Co2PdTe6 (space group P-31m, trigonal) was studied in r2SCAN+rVV10, where its shear elastic modulus equals 24 GPa and its Young's modulus equals 63 GPa. Cs2LiTbCl6 (space group Fm-3m, cubic) was studied in DFT (r2SCAN), where its shear elastic modulus equals 12 GPa and its Young's modulus equals 31 GPa. Sc3Pd2In3 (space group P-62m, hexagonal) was studied in DFT (r2SCAN), where its shear elastic modulus equals 42 GPa and its Young's modulus equals 110 GPa. MnSc2S4 (space group Fd-3m, cubic) was studied in DFT (r2SCAN), where its shear elastic modulus equals 30 GPa and its Young's modulus equals 79 GPa. NaGaTeSe (space group I212121, orthorhombic) was studied in r2SCAN+rVV10, where its shear elastic modulus equals 7 GPa and its Young's modulus equals 20 GPa. Within DFT (r2SCAN), Ag2ZnGeSeS3 (space group Cm, monoclinic) is found to have a shear elastic modulus of 20 GPa and a Young's modulus of 54 GPa. Within DFT (r2SCAN), CaIr2O6 (space group P-31m, trigonal) is found to have a shear elastic modulus of 48 GPa and a Young's modulus of 126 GPa. Within DFT (r2SCAN), Ba4SI3 (space group P2/c, monoclinic) is found to have a shear elastic modulus of 13 GPa and a Young's modulus of 34 GPa. Within DFT (r2SCAN), δ′-strontium metasilicate is found to have a shear elastic modulus of 45 GPa and a Young's modulus of 115 GPa. Within DFT (r2SCAN), ZnNi4O5 (space group C2/m) is found to have a shear elastic modulus of 94 GPa and a Young's modulus of 246 GPa. Within DFT (PBEsol), Mg3Ge9B36C (space group R3m, rhombohedral) is found to have a shear elastic modulus of 108 GPa and a Young's modulus of 263 GPa. Within DFT (r2SCAN), Ca2Ga2O5 (space group Pbca) is found to have a shear elastic modulus of 51 GPa and a Young's modulus of 127 GPa. BaCu3Sn4O12 (space group Im-3, cubic) was studied in r2SCAN+U, where its shear elastic modulus equals 97 GPa and its Young's modulus equals 251 GPa. Within DFT (r2SCAN), ZrAl3-type Pd3In (space group I4/mmm) is found to have a shear elastic modulus of 54 GPa and a Young's modulus of 145 GPa. Ba2Ti6O13 (space group C2/m) was studied in r2SCAN+U, where its shear elastic modulus equals 70 GPa and its Young's modulus equals 178 GPa. HfCo3B2 (space group P6/mmm, hexagonal) was studied in DFT (r2SCAN), where its shear elastic modulus equals 176 GPa and its Young's modulus equals 434 GPa. Nb2Fe3Ir (space group P63/mmc) was studied in DFT (r2SCAN), where its shear elastic modulus equals 81 GPa and its Young's modulus equals 214 GPa. Within DFT (r2SCAN), Fe2Ni3 (space group C2/m, monoclinic) is found to have a shear elastic modulus of 74 GPa and a Young's modulus of 197 GPa. Within DFT (r2SCAN), Ba4ZrRu3O12 (space group R-3m, rhombohedral) is found to have a shear elastic modulus of 45 GPa and a Young's modulus of 122 GPa. ordered MgTe0.25Se0.75 (space group R3m, rhombohedral) was studied in DFT (r2SCAN), where its shear elastic modulus equals 17 GPa and its Young's modulus equals 44 GPa. AcPt2In4 (space group Pnma, orthorhombic) was studied in DFT (r2SCAN), where its shear elastic modulus equals 34 GPa and its Young's modulus equals 90 GPa. Within r2SCAN+rVV10, CoPt3 (space group Pm-3m) is found to have a shear elastic modulus of 103 GPa and a Young's modulus of 272 GPa. Within DFT (r2SCAN), CaNi2Cu3 (space group Cmmm) is found to have a shear elastic modulus of 58 GPa and a Young's modulus of 151 GPa. Co5Ga6 (space group Immm) was studied in DFT (r2SCAN), where its shear elastic modulus equals 79 GPa and its Young's modulus equals 202 GPa.